Calculations on a neutral chlorine vacancy defect in monoclinic Sb3O4Cl (P2/c) (32-atom cell, μi = μi(pure element)) with SevenNet-l3i5 (machine-learned potential) yield an E_f of 1.97 eV.
Calculations on a neutral mercury vacancy defect (site 1 of 3) in trigonal ordered Cd0.125Hg0.375Zn0.5S (P3m1) (48-atom cell, μi = μi(pure element)) with DFT-r2SCAN yield an E_f of 2.28 eV.
Calculations on a neutral silicon antisite on the nickel site in orthorhombic SrNi2Si (Pmmn) (32-atom cell, μi = μi(pure element)) with WC (remark: doubtful: it includes the strain energy of another functional's geometry) yield an E_f of 0.15 eV.
Calculations on a neutral platinum vacancy defect (site 4 of 5) in tetragonal NbMoPt14 (P4/mmm) (32-atom cell, μi = μi(pure element)) with DFT-HSE06 (remark: doubtful: it includes the strain energy of another functional's geometry) yield an E_f of 1.46 eV.